Calculated properties

Formula & System & Method & Remark & Result \\
\hline
adsorbate reaction HI* + F* ⟶ HF* + I* on the (110) surface of tungsten & - & harmonic transition-state theory on rev-vdW-DF2 & this method missed its lab check on barriers & log10 k$_{fwd}$ (s⁻¹ per site, unit coverages) at 200 °C 11.8; log10 k$_{fwd}$ (s⁻¹ per site, unit coverages) at 300 °C 11.9; log10 k$_{fwd}$ (s⁻¹ per site, unit coverages) at 400 °C 12.0; log10 of the site-normalized backward rate constant in s⁻¹ at unit coverages, 300 °C 4.9 \\
MoO(NH$_{2}$)(OH)* rearrangement to MoO(H$_{2}$O)(NH)* over Mo/N-terminated β-Mo$_{2}$N(001) & - & harmonic transition-state theory on r2SCAN+rVV10//rev-vdW-DF2 & the same calculation in rev-vdW-DF2 missed its lab check on barriers & log10(k$_{f}$/s⁻¹) at 200 °C 0.2; log10(k$_{f}$/s⁻¹) at 300 °C 2.6; log10(k$_{f}$/s⁻¹) at 400 °C 4.3; log10(k_−1/s⁻¹), reverse step, T = 300 °C 8.5 \\
reaction Ru(EtCp)(dmpd)* → Ru(EtCp)* + dmpd* on Ru(0001) precovered with 10.1 H per nm² & 1.59 nm² cell, dmpd: 2,4-dimethylpentadienyl & harmonic transition-state theory on RPBE//rev-vdW-DF2 & the search may have missed a lower arrangement of the layer; only an estimate, as no saddle converged; may be too fast, as any rise to the separated fragments isn't counted; further bonds break past the saddle; the reactant is unbound in this method, so this means little & log10(k$_{f}$/s⁻¹) at 200 °C 0.8; log10(k$_{f}$/s⁻¹) at 300 °C 2.9; log10(k$_{f}$/s⁻¹) at 400 °C 4.5 \\
scission of surface-bound CHCHCC into surface-bound C$_{2}$H$_{2}$ and C2 on the Al/Ir termination of IrAl(110) & - & harmonic transition-state theory on rev-vdW-DF2 & this method missed its lab check on barriers & log10(k$_{f}$/s⁻¹) at 200 °C -1.0; log10(k$_{f}$/s⁻¹) at 300 °C 1.4; log10(k$_{f}$/s⁻¹) at 400 °C 3.1; log10 of the site-normalized backward rate constant in s⁻¹ at unit coverages, 300 °C -0.2 \\
the reaction SiH2Cl2* → SiHCl2* + H* on Ni/Si-terminated NiSi(111) & - & harmonic transition-state theory on rev-vdW-DF2 & this method missed its lab check on barriers & log10(k$_{f}$/s⁻¹) at 200 °C 9.8; log10(k$_{f}$/s⁻¹) at 300 °C 10.1; log10(k$_{f}$/s⁻¹) at 400 °C 10.3; log10 of the site-normalized backward rate constant in s⁻¹ at unit coverages, 300 °C -0.3; base-10 logarithm of the reactive sticking coefficient at 300 °C -2.4 \\
CH$_{2}$NH* → CH$_{2}$N* + H* on the Si-terminated Mo$_{3}$Si(110) surface & - & harmonic transition-state theory on optB88-vdW//rev-vdW-DF2 & the same calculation in rev-vdW-DF2 missed its lab check on barriers & log10(k$_{f}$/s⁻¹) at 200 °C 0.9; log10(k$_{f}$/s⁻¹) at 300 °C 3.0; log10(k$_{f}$/s⁻¹) at 400 °C 4.6; log10 of the site-normalized backward rate constant in s⁻¹ at unit coverages, 300 °C 3.8; base-10 logarithm of the reactive sticking coefficient at 300 °C -1.0 \\
decomposition of surface-bound CH$_{3}$CH$_{2}$OH to surface-bound CH$_{3}$CHOH and H on Mo(110) with 10.7 coadsorbed F atoms per nm² & simulation cell of 1.12 nm² in the surface plane & harmonic transition-state theory on optB88-vdW//rev-vdW-DF2 & the same calculation in rev-vdW-DF2 missed its lab check on clean surfaces' barriers; the layer has a lower arrangement that the search missed; the barrier may be too high, as the path starts above the reactants' lowest state; the layer rearranges into a higher form than its reference, and a lower one may exist & log10(k$_{f}$/s⁻¹) at 200 °C -0.1; log10(k$_{f}$/s⁻¹) at 300 °C 2.2; log10(k$_{f}$/s⁻¹) at 400 °C 3.8 \\
cyclo[CH(SiH$_{3}$)CHCHCHCH](a) → Cp(a) + SiH$_{3}$(a) step on a CoSi(100) slab with mixed Co–Si termination & - & harmonic transition-state theory on rev-vdW-DF2 & this method missed its lab check on barriers; it probably has a faster way to split & log10(k$_{f}$/s⁻¹) at 200 °C 5.5; log10(k$_{f}$/s⁻¹) at 300 °C 6.8; log10(k$_{f}$/s⁻¹) at 400 °C 7.7; log10 of the site-normalized backward rate constant in s⁻¹ at unit coverages, 300 °C 4.1; base-10 logarithm of the reactive sticking coefficient at 300 °C 0.0 \\
the reaction SiF2I2* → SiFI2* + F* on Si-terminated tetragonal MoSi2(112) & - & harmonic transition-state theory on r2SCAN+rVV10//rev-vdW-DF2 & the same calculation in rev-vdW-DF2 missed its lab check on barriers & log10(k$_{f}$/s⁻¹) at 200 °C 3.1; log10(k$_{f}$/s⁻¹) at 300 °C 4.9; log10(k$_{f}$/s⁻¹) at 400 °C 6.1; log10 of the site-normalized backward rate constant in s⁻¹ at unit coverages, 300 °C -7.7; base-10 logarithm of the reactive sticking coefficient at 300 °C -7.7 \\
Al/Rh-terminated RhAl(110): AlH(N(CH$_{3}$)$_{3}$)* -> AlH* + N(CH$_{3}$)$_{3}$* & - & harmonic transition-state theory on RPBE//rev-vdW-DF2 & further bonds break past the saddle & log10(k$_{f}$/s⁻¹) at 200 °C 2.6; log10(k$_{f}$/s⁻¹) at 300 °C 4.7; log10(k$_{f}$/s⁻¹) at 400 °C 6.1; log10 of the site-normalized backward rate constant in s⁻¹ at unit coverages, 300 °C 8.4 \\
Al(Me-amd)(CH$_{3}$)$_{2}$(ads) → Al(CH$_{3}$)$_{2}$(ads) + Me-amd(ads) on CoAl(110) (Al/Co-terminated) & Me-amd: N,N'-dimethylacetamidinate & harmonic transition-state theory on optB88-vdW//rev-vdW-DF2 & the same calculation in rev-vdW-DF2 missed its lab check on barriers; a bond is so stretched that an adsorbate may be little more than its pieces; the barrier may be far too high, as the path may not begin at the reactant's lowest pose & log10(k$_{f}$/s⁻¹) at 200 °C 7.5; log10(k$_{f}$/s⁻¹) at 300 °C 8.3; log10(k$_{f}$/s⁻¹) at 400 °C 8.8 \\
CH$_{3}$C* → CH$_{3}$* + C* on Al-terminated θ-CuAl$_{2}$(001) & - & harmonic transition-state theory on r2SCAN+rVV10//rev-vdW-DF2 & the same calculation in rev-vdW-DF2 missed its lab check on barriers & log10(k$_{f}$/s⁻¹) at 200 °C -7.8; log10(k$_{f}$/s⁻¹) at 300 °C -4.0; log10(k$_{f}$/s⁻¹) at 400 °C -1.4; log10 of the site-normalized backward rate constant in s⁻¹ at unit coverages, 300 °C 0.8 \\
elementary step WOF$_{3}$* + * → WF$_{3}$* + O* on tetragonal WSi$_{2}$(112) with Si termination & - & harmonic transition-state theory on r2SCAN+rVV10//rev-vdW-DF2 & the same calculation in rev-vdW-DF2 missed its lab check on barriers; a much lower path may exist & log10(k$_{f}$/s⁻¹) at 200 °C -3.0; log10(k$_{f}$/s⁻¹) at 300 °C -0.3; log10(k$_{f}$/s⁻¹) at 400 °C 1.7 \\
cyclo[C(CH$_{3}$)(O)CHCHCHCH]* → CH$_{3}$C(O)CHCHCHCH* on Rh(111) & - & harmonic transition-state theory on RPBE//rev-vdW-DF2 & - & log10(k$_{f}$/s⁻¹) at 200 °C 6.5; log10(k$_{f}$/s⁻¹) at 300 °C 7.7; log10(k$_{f}$/s⁻¹) at 400 °C 8.6; log10(k_−1/s⁻¹), reverse step, T = 300 °C 5.1 \\
the reaction PF2O* → PF2* + O* on Ir(111) & - & harmonic transition-state theory on r2SCAN+rVV10//rev-vdW-DF2 & the same calculation in rev-vdW-DF2 missed its lab check on barriers & log10(k$_{f}$/s⁻¹) at 200 °C -7.2; log10(k$_{f}$/s⁻¹) at 300 °C -3.7; log10(k$_{f}$/s⁻¹) at 400 °C -1.2; log10 of the site-normalized backward rate constant in s⁻¹ at unit coverages, 300 °C 0.5 \\
the reaction Ti(NH3)Br2* → TiBr2* + NH3* on N/Ti-terminated TiN(100) & - & harmonic transition-state theory on r2SCAN+rVV10//rev-vdW-DF2 & the same calculation in rev-vdW-DF2 missed its lab check on barriers & log10(k$_{f}$/s⁻¹) at 200 °C 11.4; log10(k$_{f}$/s⁻¹) at 300 °C 11.6; log10(k$_{f}$/s⁻¹) at 400 °C 11.7; log10 of the site-normalized backward rate constant in s⁻¹ at unit coverages, 300 °C 11.5 \\
decomposition of the HBr adsorbate to Br and H adatoms on silicon-terminated Mo$_{5}$Si$_{3}$(110) & - & harmonic transition-state theory on r2SCAN+rVV10//rev-vdW-DF2 & the same calculation in rev-vdW-DF2 missed its lab check on barriers; no saddle was found on the path & log10(k$_{f}$/s⁻¹) at 200 °C 12.9; log10(k$_{f}$/s⁻¹) at 300 °C 13.0; log10(k$_{f}$/s⁻¹) at 400 °C 13.1; log10 of the site-normalized backward rate constant in s⁻¹ at unit coverages, 300 °C -4.5; base-10 logarithm of the reactive sticking coefficient at 300 °C 0.0 \\
the reaction SiCH3* → CH3* + Si* on Ru/Si-terminated CsCl-type RuSi(110) & - & harmonic transition-state theory on RPBE//rev-vdW-DF2 & - & log10(k$_{f}$/s⁻¹) at 200 °C -5.7; log10(k$_{f}$/s⁻¹) at 300 °C -2.6; log10(k$_{f}$/s⁻¹) at 400 °C -0.4; log10 of the site-normalized backward rate constant in s⁻¹ at unit coverages, 300 °C 7.9 \\
the reaction Ti(N(CH3)2)3(Cp)* + H* → Ti(N(CH3)2)3* + CpH* on Al-terminated γ-TiAl(110) & - & harmonic transition-state theory on r2SCAN+rVV10//rev-vdW-DF2 & the same calculation in rev-vdW-DF2 missed its lab check on barriers; the energy of spin polarization is rev-vdW-DF2's; the program warned about an electronic state; only an estimate, as no saddle converged; the slab's lower magnetic state isn't used & log10 k$_{fwd}$ (s⁻¹ per site, unit coverages) at 200 °C -6.0; log10 k$_{fwd}$ (s⁻¹ per site, unit coverages) at 300 °C -2.6; log10 k$_{fwd}$ (s⁻¹ per site, unit coverages) at 400 °C -0.2; log10 of the site-normalized backward rate constant in s⁻¹ at unit coverages, 300 °C -5.5 \\
the reaction SiH3SiHSiH3* → SiH3SiH* + SiH3* on Si-terminated C49-TiSi2(021) (axes a < c < b) & - & harmonic transition-state theory on rev-vdW-DF2 & this method missed its lab check on barriers; the saddle has no imaginary mode on a rigid slab & log10(k$_{f}$/s⁻¹) at 200 °C 9.1; log10(k$_{f}$/s⁻¹) at 300 °C 9.7; log10(k$_{f}$/s⁻¹) at 400 °C 10.2; log10 of the site-normalized backward rate constant in s⁻¹ at unit coverages, 300 °C 4.8 \\
scission of surface-bound CH$_{3}$NH into surface-bound CH$_{3}$ and NH on the Al/Sc termination of Al$_{3}$Sc(111) & - & harmonic transition-state theory on rev-vdW-DF2 & this method missed its lab check on barriers & log10(k$_{f}$/s⁻¹) at 200 °C 0.7; log10(k$_{f}$/s⁻¹) at 300 °C 2.9; log10(k$_{f}$/s⁻¹) at 400 °C 4.6; log10 of the site-normalized backward rate constant in s⁻¹ at unit coverages, 300 °C -5.8 \\
the reaction Si(CH3)2(OC(CH3)(CHC(CH3)(O)))* → acac* + Si(CH3)2* on Co(0001) & acac: acetylacetonate & harmonic transition-state theory on RPBE//rev-vdW-DF2 & - & log10(k$_{f}$/s⁻¹) at 200 °C 5.4; log10(k$_{f}$/s⁻¹) at 300 °C 6.8; log10(k$_{f}$/s⁻¹) at 400 °C 7.8; log10 of the site-normalized backward rate constant in s⁻¹ at unit coverages, 300 °C 5.8 \\
reaction cyclo[C(CH2CH3)CH2CH2CHCH]* → EtCpH* + H* on Co/Si-terminated CoSi2(110) & EtCpH: 1-ethylcyclopentadiene & harmonic transition-state theory on r2SCAN+rVV10//rev-vdW-DF2 & the same calculation in rev-vdW-DF2 missed its lab check on barriers & log10(k$_{f}$/s⁻¹) at 200 °C 8.5; log10(k$_{f}$/s⁻¹) at 300 °C 9.2; log10(k$_{f}$/s⁻¹) at 400 °C 9.7; log10 of the site-normalized backward rate constant in s⁻¹ at unit coverages, 300 °C 6.8 \\